Relaxed structures from a DFT study of Ti(N(CH3)2)2Cl2 adsorbed on Al-terminated γ-TiAl(110) precovered with 7.3 CH3 per nm²

They can include metastable forms and reference structures, such as a clean host or a free molecule. Learned potentials proposed many of the starting structures, and made any amorphous part.

A slab (Al48C10H30Ti36), relaxed in rev-vdW-DF2 with the first 48 atoms held:
124
Lattice="12.1905 0 0 -4.0635 11.2331 0 0 0 25" pbc="T T F"
Al 0 1.404 6
Al 4.064 1.404 6
Al 8.127 1.404 6
Al 0 4.212 6
Al 4.064 4.212 6
Al 8.127 4.212 6
Al 0 7.021 6
Al 4.064 7.021 6
Al 8.127 7.021 6
Al 0 9.829 6
Al 4.064 9.829 6
Al 8.127 9.829 6
Ti 2.032 0 7.404
Ti 6.095 0 7.404
Ti 10.159 0 7.404
Ti 2.032 2.808 7.404
Ti 6.095 2.808 7.404
Ti 10.159 2.808 7.404
Ti -2.032 5.617 7.404
Ti 2.032 5.617 7.404
Ti 6.095 5.617 7.404
Ti -2.032 8.425 7.404
Ti 2.032 8.425 7.404
Ti 6.095 8.425 7.404
Al 0 1.404 8.808
Al 4.064 1.404 8.808
Al 8.127 1.404 8.808
Al 0 4.212 8.808
Al 4.064 4.212 8.808
Al 8.127 4.212 8.808
Al 0 7.021 8.808
Al 4.064 7.021 8.808
Al 8.127 7.021 8.808
Al 0 9.829 8.808
Al 4.064 9.829 8.808
Al 8.127 9.829 8.808
Ti 2.032 0 10.212
Ti 6.095 0 10.212
Ti 10.159 0 10.212
Ti 2.032 2.808 10.212
Ti 6.095 2.808 10.212
Ti 10.159 2.808 10.212
Ti -2.032 5.617 10.212
Ti 2.032 5.617 10.212
Ti 6.095 5.617 10.212
Ti -2.032 8.425 10.212
Ti 2.032 8.425 10.212
Ti 6.095 8.425 10.212
Al 0.001 1.437 11.603
Al 4.086 1.409 11.598
Al 8.131 1.375 11.612
Al -0.011 4.234 11.635
Al 8.133 4.199 11.58
Al 8.134 7.022 11.561
Al -0.002 7.057 11.608
Al 4.059 9.787 11.601
Al 8.139 9.852 11.584
Al 4.048 4.181 11.732
Al 4.047 6.982 11.707
Al 0.004 9.877 11.71
Ti 6.16 8.389 12.913
Ti 6.11 11.19 12.913
Ti 10.102 2.854 12.976
Ti 6.188 5.53 12.997
Ti 10.108 5.665 12.955
Ti -2.111 8.527 13.017
Ti 6.247 2.755 13.09
Ti 1.934 5.624 13.085
Ti 2.019 8.424 13.102
Ti 2.139 11.209 13.091
Ti 1.898 0.09 13.164
Ti 1.889 2.835 13.199
Al 4.085 1.418 14.146
Al -0.309 1.436 14.289
Al 8.125 7.026 14.251
Al -0.219 7.07 14.28
Al 4.265 9.756 14.272
Al 4.177 4.235 14.573
Al -0.252 9.863 14.641
Al -0.534 4.267 14.728
Al 8.38 4.262 14.731
Al 7.971 9.795 14.654
Al 9.02 1.332 14.928
C 5.934 1.362 15.036
H 2.369 6.042 15.02
C 1.732 6.999 15.017
Al 5.176 7.056 15.008
H 6.574 0.413 15.073
H 6.615 2.28 15.061
H 2.44 7.895 15.05
C 1.347 1.541 15.458
H 1.946 2.471 15.565
H 1.983 0.664 15.679
H 5.55 1.374 16.073
H 1.385 6.992 16.069
H 0.63 1.586 16.311
C 4.033 3.962 16.581
C 0.136 9.893 16.619
C -0.147 4.363 16.694
C 8.202 4.448 16.727
C 7.974 9.875 16.66
H 1.214 9.793 16.827
C 8.756 1.095 16.887
H 3.67 2.959 16.861
H 0.929 4.409 16.921
H 5.024 4.097 17.043
H 3.35 4.69 17.046
H 8.114 5.511 17.009
C 4.833 7.246 16.953
H -3.199 10.05 17.048
H 7.305 3.936 17.11
H -0.624 5.262 17.122
H 7.623 8.92 17.085
H -0.388 9.063 17.123
H 7.316 10.666 17.057
H -0.211 10.825 17.097
H 8.705 0.028 17.158
H -0.566 3.496 17.232
H 3.771 7.154 17.226
H 7.864 1.594 17.291
H 9.075 4.037 17.258
H 5.183 8.237 17.286
H 9.63 1.525 17.408
H 5.389 6.481 17.519

A slab (Al48C10H30Ti36), relaxed in rev-vdW-DF2 with the first 48 atoms held:
124
Lattice="12.1905 0 0 -4.0635 11.2331 0 0 0 25" pbc="T T F"
Al 0 1.404 6
Al 4.064 1.404 6
Al 8.127 1.404 6
Al 0 4.212 6
Al 4.064 4.212 6
Al 8.127 4.212 6
Al 0 7.021 6
Al 4.064 7.021 6
Al 8.127 7.021 6
Al 0 9.829 6
Al 4.064 9.829 6
Al 8.127 9.829 6
Ti 2.032 0 7.404
Ti 6.095 0 7.404
Ti 10.159 0 7.404
Ti 2.032 2.808 7.404
Ti 6.095 2.808 7.404
Ti 10.159 2.808 7.404
Ti -2.032 5.617 7.404
Ti 2.032 5.617 7.404
Ti 6.095 5.617 7.404
Ti -2.032 8.425 7.404
Ti 2.032 8.425 7.404
Ti 6.095 8.425 7.404
Al 0 1.404 8.808
Al 4.064 1.404 8.808
Al 8.127 1.404 8.808
Al 0 4.212 8.808
Al 4.064 4.212 8.808
Al 8.127 4.212 8.808
Al 0 7.021 8.808
Al 4.064 7.021 8.808
Al 8.127 7.021 8.808
Al 0 9.829 8.808
Al 4.064 9.829 8.808
Al 8.127 9.829 8.808
Ti 2.032 0 10.212
Ti 6.095 0 10.212
Ti 10.159 0 10.212
Ti 2.032 2.808 10.212
Ti 6.095 2.808 10.212
Ti 10.159 2.808 10.212
Ti -2.032 5.617 10.212
Ti 2.032 5.617 10.212
Ti 6.095 5.617 10.212
Ti -2.032 8.425 10.212
Ti 2.032 8.425 10.212
Ti 6.095 8.425 10.212
Al 0.001 1.437 11.603
Al 4.086 1.409 11.598
Al 8.131 1.375 11.612
Al -0.011 4.234 11.634
Al 8.133 4.199 11.58
Al 8.134 7.022 11.561
Al -0.002 7.057 11.608
Al 4.059 9.787 11.601
Al 8.139 9.852 11.584
Al 4.048 4.181 11.733
Al 4.047 6.982 11.707
Al 0.004 9.877 11.709
Ti 6.16 8.389 12.913
Ti 6.11 11.19 12.913
Ti 10.102 2.854 12.976
Ti 6.189 5.53 12.997
Ti 10.109 5.665 12.955
Ti -2.111 8.527 13.016
Ti 6.248 2.755 13.09
Ti 1.934 5.624 13.084
Ti 2.019 8.424 13.102
Ti 2.138 11.209 13.091
Ti 1.899 0.09 13.164
Ti 1.889 2.835 13.199
Al 4.085 1.419 14.146
Al -0.309 1.436 14.289
Al 8.125 7.026 14.251
Al -0.219 7.07 14.28
Al 4.264 9.755 14.272
Al 4.178 4.234 14.573
Al -0.251 9.863 14.641
Al -0.535 4.267 14.729
Al 8.381 4.263 14.731
Al 7.973 9.795 14.653
Al 9.018 1.331 14.927
C 5.934 1.361 15.036
H 2.369 6.042 15.02
C 1.732 6.998 15.016
Al 5.177 7.056 15.009
H 2.44 7.895 15.05
H 6.575 0.413 15.071
H 6.616 2.28 15.06
C 1.347 1.541 15.458
H 1.945 2.472 15.566
H 1.983 0.664 15.678
H 5.552 1.373 16.074
H 1.386 6.991 16.069
H 0.63 1.585 16.311
C 4.035 3.961 16.581
C 0.137 9.892 16.619
C -0.146 4.364 16.694
C 8.207 4.45 16.727
C 7.975 9.874 16.66
H 1.216 9.793 16.826
C 8.749 1.093 16.885
H 3.667 2.96 16.862
H 0.931 4.41 16.92
H 5.027 4.092 17.041
H 3.357 4.693 17.047
H 8.147 5.515 17.011
C 4.835 7.246 16.954
H -3.201 10.068 17.048
H 7.296 3.961 17.108
H -0.623 5.262 17.123
H 7.642 8.912 17.085
H -0.385 9.061 17.122
H 7.302 10.652 17.056
H -0.211 10.823 17.098
H 8.657 0.028 17.153
H -0.563 3.496 17.233
H 3.772 7.156 17.226
H 7.879 1.627 17.294
H 9.068 4.016 17.259
H 5.186 8.236 17.286
H 9.64 1.486 17.404
H 5.389 6.48 17.52

A slab (Al48C10H30Ti36), relaxed in rev-vdW-DF2 with the first 48 atoms held:
124
Lattice="12.1905 0 0 -4.0635 11.2331 0 0 0 25" pbc="T T F"
Al 0 1.404 6
Al 4.064 1.404 6
Al 8.127 1.404 6
Al 0 4.212 6
Al 4.064 4.212 6
Al 8.127 4.212 6
Al 0 7.021 6
Al 4.064 7.021 6
Al 8.127 7.021 6
Al 0 9.829 6
Al 4.064 9.829 6
Al 8.127 9.829 6
Ti 2.032 0 7.404
Ti 6.095 0 7.404
Ti 10.159 0 7.404
Ti 2.032 2.808 7.404
Ti 6.095 2.808 7.404
Ti 10.159 2.808 7.404
Ti -2.032 5.617 7.404
Ti 2.032 5.617 7.404
Ti 6.095 5.617 7.404
Ti -2.032 8.425 7.404
Ti 2.032 8.425 7.404
Ti 6.095 8.425 7.404
Al 0 1.404 8.808
Al 4.064 1.404 8.808
Al 8.127 1.404 8.808
Al 0 4.212 8.808
Al 4.064 4.212 8.808
Al 8.127 4.212 8.808
Al 0 7.021 8.808
Al 4.064 7.021 8.808
Al 8.127 7.021 8.808
Al 0 9.829 8.808
Al 4.064 9.829 8.808
Al 8.127 9.829 8.808
Ti 2.032 0 10.212
Ti 6.095 0 10.212
Ti 10.159 0 10.212
Ti 2.032 2.808 10.212
Ti 6.095 2.808 10.212
Ti 10.159 2.808 10.212
Ti -2.032 5.617 10.212
Ti 2.032 5.617 10.212
Ti 6.095 5.617 10.212
Ti -2.032 8.425 10.212
Ti 2.032 8.425 10.212
Ti 6.095 8.425 10.212
Al 4.076 1.403 11.63
Al 8.131 1.4 11.563
Al -0.007 4.211 11.607
Al 8.149 4.239 11.587
Al 4.057 6.96 11.587
Al 8.134 7.069 11.608
Al 4.063 9.792 11.578
Al 8.127 9.864 11.594
Al -0.011 1.413 11.674
Al 4.064 4.185 11.698
Al 0.001 7.037 11.666
Al 0.004 9.841 11.701
Ti 6.054 8.402 12.918
Ti 10.059 0.015 12.983
Ti 6.21 2.785 12.988
Ti 10.081 2.816 12.974
Ti 6.17 5.607 12.978
Ti 10.115 5.722 12.989
Ti 2.089 8.349 13.021
Ti 2.15 11.207 12.977
Ti 2.012 0.046 13.092
Ti 2.003 2.782 13.1
Ti 1.993 5.559 13.093
Ti -2.088 8.507 13.085
Al 4.257 1.401 14.285
Al -0.242 4.2 14.282
Al 4.157 6.919 14.251
Al 7.88 9.899 14.269
Al 8.138 4.253 14.603
Al -0.06 7.045 14.588
Al 7.984 7.083 14.572
Al 4.098 9.723 14.639
Al 8.186 1.375 14.663
Al 11.614 1.417 14.759
C 1.707 4.163 15.023
Al 5.038 4.193 14.989
H -1.706 8.95 15.021
C -2.372 9.887 15.003
Al 0.981 9.892 14.997
H -1.693 10.809 15.043
H 2.369 3.23 15.065
H 2.391 5.077 15.061
H 1.336 4.167 16.067
H -2.717 9.875 16.056
C 8.754 4.4 16.516
C 7.899 7.551 16.535
C 7.792 1.335 16.632
H 9.392 5.288 16.628
C -0.054 6.757 16.589
C 4.397 9.347 16.596
C -0.025 1.421 16.685
H 4.845 8.348 16.732
H 7.439 8.537 16.718
H 1.07 1.393 16.808
H 9.362 3.516 16.758
H 7.201 0.444 16.883
H 7.202 2.218 16.917
C 4.534 4.19 16.913
H -0.459 5.767 16.86
C 0.549 10.079 16.928
H 0.968 6.833 16.995
H 8.894 7.541 17.011
H 5.1 10.08 17.023
H 7.267 6.812 17.054
H -0.678 7.503 17.106
H 11.744 0.547 17.211
H -0.4 2.32 17.203
H 3.923 3.32 17.201
H 4.001 5.103 17.222
H 3.469 9.38 17.189
H -0.523 9.991 17.159
H 8.704 1.319 17.251
H 7.936 4.471 17.25
H 0.889 11.067 17.278
H 5.468 4.141 17.499
H 1.076 9.311 17.515

A slab (Al48C10H30Ti36), relaxed in rev-vdW-DF2 with the first 48 atoms held:
124
Lattice="12.1905 0 0 -4.0635 11.2331 0 0 0 25" pbc="T T F"
Al 0 1.404 6
Al 4.064 1.404 6
Al 8.127 1.404 6
Al 0 4.212 6
Al 4.064 4.212 6
Al 8.127 4.212 6
Al 0 7.021 6
Al 4.064 7.021 6
Al 8.127 7.021 6
Al 0 9.829 6
Al 4.064 9.829 6
Al 8.127 9.829 6
Ti 2.032 0 7.404
Ti 6.095 0 7.404
Ti 10.159 0 7.404
Ti 2.032 2.808 7.404
Ti 6.095 2.808 7.404
Ti 10.159 2.808 7.404
Ti -2.032 5.617 7.404
Ti 2.032 5.617 7.404
Ti 6.095 5.617 7.404
Ti -2.032 8.425 7.404
Ti 2.032 8.425 7.404
Ti 6.095 8.425 7.404
Al 0 1.404 8.808
Al 4.064 1.404 8.808
Al 8.127 1.404 8.808
Al 0 4.212 8.808
Al 4.064 4.212 8.808
Al 8.127 4.212 8.808
Al 0 7.021 8.808
Al 4.064 7.021 8.808
Al 8.127 7.021 8.808
Al 0 9.829 8.808
Al 4.064 9.829 8.808
Al 8.127 9.829 8.808
Ti 2.032 0 10.212
Ti 6.095 0 10.212
Ti 10.159 0 10.212
Ti 2.032 2.808 10.212
Ti 6.095 2.808 10.212
Ti 10.159 2.808 10.212
Ti -2.032 5.617 10.212
Ti 2.032 5.617 10.212
Ti 6.095 5.617 10.212
Ti -2.032 8.425 10.212
Ti 2.032 8.425 10.212
Ti 6.095 8.425 10.212
Al 4.063 1.369 11.61
Al 8.153 1.428 11.594
Al -0.006 4.215 11.616
Al 4.041 4.186 11.644
Al 8.141 4.233 11.576
Al 4.058 7.001 11.573
Al 8.137 7.036 11.642
Al 4.082 9.823 11.583
Al 8.128 9.854 11.605
Al 0 1.418 11.674
Al -0.001 7.025 11.692
Al 0.001 9.818 11.701
Ti 6.114 2.764 12.902
Ti 6.068 5.645 12.905
Ti 10.089 0.072 13.021
Ti 2.127 8.392 13.014
Ti 6.057 8.444 12.953
Ti 2.161 11.213 12.973
Ti 2.066 2.74 13.104
Ti 10.104 2.851 13.134
Ti 2.079 5.596 13.076
Ti 10.122 5.656 13.149
Ti -2.108 8.43 13.087
Ti -2.045 11.226 13.11
Al 0.017 4.217 14.214
Al 7.878 4.244 14.188
Al 4.26 1.354 14.275
Al 4.163 6.991 14.268
Al 7.91 9.849 14.284
Al -0.148 1.347 14.609
Al 7.919 7.015 14.609
Al 0.122 7.114 14.556
Al 8.059 1.44 14.658
Al 4.08 9.783 14.67
Al 4.986 4.193 14.906
H 2.527 3.235 15.048
C 1.882 4.179 15.02
H 2.558 5.101 15.024
H -1.657 8.843 15.001
C -2.316 9.789 14.998
Al 1.071 9.937 15.039
H -1.631 10.704 15.051
C 10.582 4.205 15.416
H 9.925 3.315 15.512
H 9.998 5.132 15.593
H -2.667 9.758 16.049
H 1.522 4.201 16.067
H -0.936 4.12 16.296
C 0.077 1.451 16.612
C 0.127 6.913 16.57
C 8 7.152 16.617
C 8.016 1.713 16.656
C 4.346 9.602 16.659
H 0.883 2.131 16.935
H 8.044 2.78 16.935
C 4.642 4.161 16.863
H -0.132 5.903 16.921
H 5.328 10.023 16.931
H 0.325 0.455 17.016
H 1.134 7.145 16.951
H 9.036 7.172 16.994
H 7.483 8.054 16.986
H 4.348 8.539 16.956
C 0.644 10.182 16.965
H 7.084 1.296 17.071
H 11.331 1.767 17.101
H 7.493 6.285 17.075
H -0.581 7.605 17.053
H 8.86 1.215 17.16
H 4.01 3.317 17.18
H 4.186 5.092 17.237
H -0.429 10.1 17.195
H 3.58 10.117 17.258
H 0.976 11.188 17.273
H 5.618 4.044 17.365
H 1.177 9.446 17.585

A slab (Al48C14Cl2H42N2Ti37), relaxed in rev-vdW-DF2 with the first 48 atoms held:
145
Lattice="12.1905 0 0 -4.0635 11.2331 0 0 0 30" pbc="T T F"
Al 0 1.404 6
Al 4.064 1.404 6
Al 8.127 1.404 6
Al 0 4.212 6
Al 4.064 4.212 6
Al 8.127 4.212 6
Al 0 7.021 6
Al 4.064 7.021 6
Al 8.127 7.021 6
Al 0 9.829 6
Al 4.064 9.829 6
Al 8.127 9.829 6
Ti 2.032 0 7.404
Ti 6.095 0 7.404
Ti 10.159 0 7.404
Ti 2.032 2.808 7.404
Ti 6.095 2.808 7.404
Ti 10.159 2.808 7.404
Ti -2.032 5.617 7.404
Ti 2.032 5.617 7.404
Ti 6.095 5.617 7.404
Ti -2.032 8.425 7.404
Ti 2.032 8.425 7.404
Ti 6.095 8.425 7.404
Al 0 1.404 8.808
Al 4.064 1.404 8.808
Al 8.127 1.404 8.808
Al 0 4.212 8.808
Al 4.064 4.212 8.808
Al 8.127 4.212 8.808
Al 0 7.021 8.808
Al 4.064 7.021 8.808
Al 8.127 7.021 8.808
Al 0 9.829 8.808
Al 4.064 9.829 8.808
Al 8.127 9.829 8.808
Ti 2.032 0 10.212
Ti 6.095 0 10.212
Ti 10.159 0 10.212
Ti 2.032 2.808 10.212
Ti 6.095 2.808 10.212
Ti 10.159 2.808 10.212
Ti -2.032 5.617 10.212
Ti 2.032 5.617 10.212
Ti 6.095 5.617 10.212
Ti -2.032 8.425 10.212
Ti 2.032 8.425 10.212
Ti 6.095 8.425 10.212
Al 8.136 1.419 11.595
Al 0.012 4.223 11.575
Al 4.077 4.178 11.637
Al 8.14 4.226 11.601
Al 4.078 7.011 11.573
Al 8.137 7.033 11.585
Al 4.079 9.833 11.571
Al 8.107 9.857 11.618
Al 4.052 1.345 11.722
Al -0.025 1.464 11.662
Al -0.024 7.016 11.723
Al -0.027 9.81 11.722
Ti 6.108 5.653 12.916
Ti 6.093 8.454 12.914
Ti 10.095 0.111 12.995
Ti 2.065 2.792 13.027
Ti 6.137 2.76 12.99
Ti 2.157 5.589 13.047
Ti 2.116 8.362 12.98
Ti 2.125 11.185 12.981
Ti -2.167 8.442 13.113
Ti -2.198 11.218 13.076
Ti 10.016 2.886 13.186
Ti 10.054 5.636 13.176
Al 0.043 4.247 14.119
Al 7.867 4.25 14.316
Al 4.206 7.047 14.287
Al 7.97 7.053 14.32
Al 4.17 9.805 14.273
Al -0.099 1.479 14.592
Al 0.103 7.039 14.557
Al 7.872 9.851 14.644
Al 7.961 1.338 14.728
Al 4.574 1.361 14.711
H -1.446 8.975 14.932
C -2.135 9.898 14.932
H -1.456 10.806 14.943
H 2.552 3.221 14.998
C 1.924 4.167 14.965
Al 5.067 4.229 14.968
H 2.613 5.081 14.983
Al 1.483 9.832 15.179
C 9.569 4.213 15.42
H 10.188 3.305 15.573
H 10.169 5.125 15.602
H 1.538 4.194 16
H -2.477 9.884 15.985
H 8.857 4.194 16.281
C 7.127 9.879 16.512
C 3.881 1.301 16.611
C 0.049 1.72 16.603
C 0.015 6.745 16.564
H 6.384 10.689 16.562
C 8.037 1.462 16.736
H 6.595 8.93 16.676
H 3.191 2.128 16.835
H -0.443 5.779 16.837
H 3.366 0.363 16.865
H 0.266 2.757 16.909
C 4.81 4.561 16.911
H 0.853 1.088 17.015
H 1.031 6.767 16.991
H 11.299 1.429 17.095
H 9.013 1.83 17.093
H 7.26 2.131 17.146
H -0.579 7.524 17.067
H 7.884 0.467 17.186
H 3.773 4.792 17.204
H 5.438 5.432 17.16
C 1.457 9.695 17.156
H 4.746 1.395 17.289
H 7.848 10.025 17.332
H 5.152 3.712 17.523
Cl 8.129 6.638 17.467
H 2.05 8.822 17.475
H 0.446 9.579 17.572
H 1.901 10.599 17.6
H -2.179 8.921 18.125
H 4.476 8.082 18.192
H 5.308 10.375 18.841
H 5.186 6.669 19.022
C 4.926 7.732 19.143
C -2.129 9.352 19.134
H -2.229 10.452 19.055
Ti 7.696 7.552 19.512
N 6.098 8.527 19.481
H -1.13 9.131 19.554
C 5.795 9.922 19.725
H 4.16 7.8 19.937
H 6.712 10.487 19.933
N -3.177 8.795 19.972
H 5.104 10.03 20.582
Cl 7.49 5.962 21.087
C -3.151 9.275 21.347
H -3.257 10.375 21.378
H -2.2 9.004 21.84
H 8.218 8.834 21.93

A slab (Al48C14Cl2H42N2Ti37), relaxed in rev-vdW-DF2 with the first 48 atoms held:
145
Lattice="12.1905 0 0 -4.0635 11.2331 0 0 0 30" pbc="T T F"
Al 0 1.404 6
Al 4.064 1.404 6
Al 8.127 1.404 6
Al 0 4.212 6
Al 4.064 4.212 6
Al 8.127 4.212 6
Al 0 7.021 6
Al 4.064 7.021 6
Al 8.127 7.021 6
Al 0 9.829 6
Al 4.064 9.829 6
Al 8.127 9.829 6
Ti 2.032 0 7.404
Ti 6.095 0 7.404
Ti 10.159 0 7.404
Ti 2.032 2.808 7.404
Ti 6.095 2.808 7.404
Ti 10.159 2.808 7.404
Ti -2.032 5.617 7.404
Ti 2.032 5.617 7.404
Ti 6.095 5.617 7.404
Ti -2.032 8.425 7.404
Ti 2.032 8.425 7.404
Ti 6.095 8.425 7.404
Al 0 1.404 8.808
Al 4.064 1.404 8.808
Al 8.127 1.404 8.808
Al 0 4.212 8.808
Al 4.064 4.212 8.808
Al 8.127 4.212 8.808
Al 0 7.021 8.808
Al 4.064 7.021 8.808
Al 8.127 7.021 8.808
Al 0 9.829 8.808
Al 4.064 9.829 8.808
Al 8.127 9.829 8.808
Ti 2.032 0 10.212
Ti 6.095 0 10.212
Ti 10.159 0 10.212
Ti 2.032 2.808 10.212
Ti 6.095 2.808 10.212
Ti 10.159 2.808 10.212
Ti -2.032 5.617 10.212
Ti 2.032 5.617 10.212
Ti 6.095 5.617 10.212
Ti -2.032 8.425 10.212
Ti 2.032 8.425 10.212
Ti 6.095 8.425 10.212
Al -0.042 1.425 11.602
Al 8.153 1.393 11.573
Al -0.011 4.231 11.585
Al 8.156 4.228 11.582
Al 4.076 6.96 11.605
Al 8.139 7.043 11.566
Al 4.085 9.799 11.578
Al 8.101 9.834 11.592
Al 4.067 4.166 11.723
Al -0.003 7.068 11.677
Al -0.001 9.86 11.736
Al 4.053 1.389 11.823
Ti 10.138 0.001 12.979
Ti 1.877 2.785 13.044
Ti 10.091 2.817 12.979
Ti 6.2 5.597 12.964
Ti -2.062 5.706 12.966
Ti 2.132 8.359 12.996
Ti 6.104 8.389 12.951
Ti 2.202 11.225 13.014
Ti 1.781 0.01 13.095
Ti 6.277 2.797 13.058
Ti 1.994 5.57 13.081
Ti -2.14 8.521 13.072
Al -0.213 4.227 14.258
Al 4.183 6.952 14.286
Al 8.113 7.031 14.259
Al 4.181 9.757 14.299
Al 0.037 7.069 14.546
Al -0.394 1.448 14.7
Al 8.227 4.258 14.663
Al 8.311 1.343 14.762
Al 4.677 1.41 14.75
Al 7.851 9.819 14.753
H -1.356 9.045 14.864
C -2.085 9.936 14.905
H -1.432 10.863 14.922
H 2.384 3.179 15.017
C 1.763 4.125 14.98
H 2.48 5.014 15.015
Al 5.311 4.257 15.125
Al 1.42 9.846 15.154
H 1.369 4.145 16.016
H -2.395 9.87 15.963
C -0.272 6.77 16.52
C 3.826 1.412 16.58
C 8.519 4.48 16.639
C -0.133 1.742 16.674
H -0.935 5.904 16.681
C 7.492 9.605 16.718
H 3.181 0.545 16.78
C 8.215 1.163 16.759
H 3.24 2.318 16.789
H 9.485 4.017 16.9
H 8.576 5.543 16.923
H 6.457 9.925 16.923
H 0.867 1.448 17.03
H -0.302 2.793 16.97
C 4.892 4.552 17.039
H 0.679 6.583 17.049
H -0.759 7.633 17.002
H 7.587 8.556 17.046
H 8.327 0.107 17.058
H 7.247 1.52 17.149
C 1.171 9.716 17.112
H 11.312 1.138 17.214
H 3.824 4.743 17.23
H 4.648 1.382 17.315
H 9.008 1.735 17.265
H 7.745 4.015 17.268
H 5.464 5.424 17.393
H 0.12 9.819 17.42
H 8.155 10.207 17.362
H 1.534 8.749 17.483
H 1.744 10.52 17.602
H 5.192 3.689 17.654
H 5.305 7.844 17.656
H 4.007 9.072 17.679
H 3.595 7.335 17.774
C 4.331 8.098 18.097
H 10.923 0.282 19.329
Cl 7.524 6.705 19.344
N 4.417 8.156 19.544
H 5.204 10.871 19.533
H 2.399 7.658 19.937
H 2.742 9.409 19.875
C 6.168 11.019 20.037
C 3.146 8.431 20.196
H -3.431 10.28 20.415
Ti 6.05 8.001 20.454
N 6.709 9.753 20.484
H 10.081 0.475 20.89
C 8.012 9.871 21.122
H 3.265 8.442 21.287
H 8.378 8.888 21.461
H 7.964 10.534 22.006
Cl 5.742 7.345 22.576

A slab (Al48C14Cl2H42N2Ti37), relaxed in rev-vdW-DF2 with the first 48 atoms held:
145
Lattice="12.1905 0 0 -4.0635 11.2331 0 0 0 30" pbc="T T F"
Al 0 1.404 6
Al 4.064 1.404 6
Al 8.127 1.404 6
Al 0 4.212 6
Al 4.064 4.212 6
Al 8.127 4.212 6
Al 0 7.021 6
Al 4.064 7.021 6
Al 8.127 7.021 6
Al 0 9.829 6
Al 4.064 9.829 6
Al 8.127 9.829 6
Ti 2.032 0 7.404
Ti 6.095 0 7.404
Ti 10.159 0 7.404
Ti 2.032 2.808 7.404
Ti 6.095 2.808 7.404
Ti 10.159 2.808 7.404
Ti -2.032 5.617 7.404
Ti 2.032 5.617 7.404
Ti 6.095 5.617 7.404
Ti -2.032 8.425 7.404
Ti 2.032 8.425 7.404
Ti 6.095 8.425 7.404
Al 0 1.404 8.808
Al 4.064 1.404 8.808
Al 8.127 1.404 8.808
Al 0 4.212 8.808
Al 4.064 4.212 8.808
Al 8.127 4.212 8.808
Al 0 7.021 8.808
Al 4.064 7.021 8.808
Al 8.127 7.021 8.808
Al 0 9.829 8.808
Al 4.064 9.829 8.808
Al 8.127 9.829 8.808
Ti 2.032 0 10.212
Ti 6.095 0 10.212
Ti 10.159 0 10.212
Ti 2.032 2.808 10.212
Ti 6.095 2.808 10.212
Ti 10.159 2.808 10.212
Ti -2.032 5.617 10.212
Ti 2.032 5.617 10.212
Ti 6.095 5.617 10.212
Ti -2.032 8.425 10.212
Ti 2.032 8.425 10.212
Ti 6.095 8.425 10.212
Al 8.126 7.064 11.529
Al 8.148 1.347 11.613
Al -0.026 1.383 11.611
Al -0.01 4.189 11.564
Al 8.169 4.198 11.56
Al -0.003 7.055 11.618
Al 8.117 9.865 11.622
Al 4.062 1.411 11.688
Al 4.054 4.209 11.685
Al 4.066 6.999 11.694
Al 4.052 9.805 11.658
Al 0.012 9.86 11.701
Ti -2.028 5.669 12.848
Ti 6.233 5.601 12.888
Ti 1.997 0.007 13.048
Ti 10.088 2.722 12.985
Ti 6.283 2.784 13.039
Ti 1.999 8.369 13.032
Ti -2.121 8.483 13.018
Ti 6.195 8.456 13.022
Ti 1.923 2.808 13.111
Ti 1.918 5.554 13.078
Ti 6.139 0.076 13.187
Ti 6.062 11.176 13.237
Al -0.324 4.196 14.22
Al 8.236 6.981 14.24
Al -0.06 1.368 14.39
Al 4.272 4.234 14.358
Al 8.325 4.309 14.439
Al 4.017 9.725 14.402
Al -0.122 6.996 14.522
Al 3.956 1.408 14.623
H 5.417 6.065 14.582
Al 8.267 1.478 14.702
C 6.183 6.909 14.732
H -1.326 8.897 14.741
Al 8.066 9.755 14.713
C 6.091 1.702 14.806
H 5.538 7.85 14.802
H -1.366 10.757 14.811
H 6.131 2.872 14.9
C -2.03 9.817 14.853
H 2.552 10.828 14.896
H 2.149 3.207 15.123
C 1.508 4.14 15.061
H 2.18 5.068 15.092
Al 1.052 9.698 15.082
Al 2.64 7.306 15.245
H 6.404 6.736 15.794
H 6.055 1.461 15.872
H -2.136 9.761 15.945
H 1.089 4.171 16.088
Ti 6.11 11.196 16.058
C 8.379 5.317 16.26
H 8.455 6.427 16.279
C 4.595 4.331 16.354
C -0.515 6.744 16.51
C 3.42 1.458 16.578
H 5.322 3.555 16.638
H 5.04 5.296 16.628
N 8.561 1.316 16.693
Cl -0.416 1.75 16.697
H -0.733 5.685 16.734
H -1.436 7.305 16.749
Cl 4.552 9.493 16.748
N 7.703 9.845 16.747
H 2.633 2.202 16.764
H 9.709 3.106 16.756
H 9.292 5.025 16.793
H 3.015 0.484 16.871
H 7.495 5.087 16.88
H 6.537 8.056 16.94
H 3.708 4.189 16.982
C 0.714 9.825 17.044
H 6.905 0.007 17.077
C 2.863 6.844 17.171
H 0.265 7.071 17.209
H -2.893 11.23 17.162
H 4.249 1.684 17.266
H -0.27 9.415 17.317
C 9.01 2.546 17.377
H 2.37 5.893 17.422
H 0.774 10.841 17.445
C 7.464 0.814 17.549
H 3.917 6.764 17.468
C 7.318 8.606 17.457
H 8.141 3.181 17.607
H 8.199 7.954 17.595
H 1.465 9.218 17.568
C -3.424 10.398 17.622
H 6.765 1.64 17.784
H 2.414 7.626 17.8
H -2.694 9.605 17.877
H 9.508 2.306 18.335
H 7.852 0.437 18.512
H 6.935 8.846 18.466
H -3.85 10.758 18.576
